Computed values

- monoclinic Ti2PtNiSi2 (P21/m), (010) surface, 3.7 Å film: DFT (PBE) (remark: doubtful: it includes the strain energy of another functional's geometry) surface energy 2.1 J/m²
- trigonal CaCuAlSb2 (P3m1), (11-20) surface, 6.6 Å film: DFT (PBEsol) surface energy 0.6 J/m²